First-principles data

amorphous-phase InGaZnO₄, Ga atom (bonded to 4 O; 3.97 Å from the defect) at interstitial H (charge -1; as H on metal; nearest metals Zn at 1.6 Å, Zn at 1.7 Å, Ga at 2.5 Å, Ga at 2.8 Å and In at 3.5 Å); r2SCAN (remark: such values missed their lab check; a learned potential made the glass; usually not the lowest form at this charge; includes a lasting rearrangement of the glass); gallium-71 quadrupolar coupling C_Q: 14.2 MHz; asymmetry parameter η of the electric field gradient tensor: 0.18